Simulation summary

alpha-quartz SiO2 was studied in r2SCAN+rVV10 (remark: doubtful: it includes the strain energy of another functional's geometry), where its energy relative to the C2221 structure equals -18.30 meV/atom. Within RPBE+D3, SnO2 (P6222) is found to have an energy relative to the C2221 structure of 29.98 meV/atom.